First-principles data

Formula  Symmetry  Case  Functional  Lattice constant a [Å]  Lattice constant b [Å]  Lattice constant c [Å]  Density [g/cm³]  Mean distance to the nearest neighbour [Å]  Shortest distance from Ge to its first shell of neighbours [Å]
orthorhombic SnGeSi2O8  Pmmm, orthorhombic  +1% strain applied along the [010] axis  PBEsol  2.862  6.261  6.305  5.519  1.837  1.908